First-principles data

LaMg2NiAl (P4/mmm) by r²SCAN → NN Ni–Al separation 2.32 Å, NN Mg–Ni separation 2.41 Å, NN La–Mg separation 3.34 Å
half-Heusler NdPdBi by r2SCAN+rVV10 → NN Nd–Pd separation 2.94 Å, NN Pd–Bi separation 2.94 Å
HfRh2Cu (Fm-3m) by r²SCAN → NN Hf–Rh separation 2.68 Å, NN Rh–Cu separation 2.68 Å
Cs2AmBr6 (P-3m1) by r2SCAN+rVV10 → NN Am–Br separation 2.76 Å, NN Cs–Br separation 3.82 Å
K2Si4O9 (P-1) by r²SCAN → NN Si–O separation 1.56 Å, NN K–O separation 2.67 Å
MoFePt2 (I4/mmm) by r²SCAN → NN Mo–Fe separation 2.71 Å, shortest Pt–Pt bond length 2.71 Å
C5H4Br2S4 (P21/c) by r2SCAN+rVV10 → NN C–H separation 1.09 Å, shortest C–C bond length 1.36 Å, NN C–S separation 1.65 Å, NN C–Br separation 1.88 Å
Ti6MoBi2 (P-62m) by r²SCAN → NN Ti–Mo separation 2.54 Å, NN Ti–Bi separation 2.90 Å
rock-salt neptunium monosulfide by r²SCAN → NN Np–S separation 2.83 Å
Li3PaPu2Te6 (C2/m) by r2SCAN+rVV10 → NN Li–Te separation 3.03 Å, NN Pa–Te separation 3.09 Å, NN Pu–Te separation 3.15 Å
WCr3 (Cmcm) by r²SCAN → shortest Cr–Cr bond length 2.56 Å, NN W–Cr separation 2.57 Å
RbKSnS3 (P-1) by r2SCAN+rVV10 → NN Sn–S separation 2.34 Å, NN K–S separation 3.13 Å, NN Rb–S separation 3.31 Å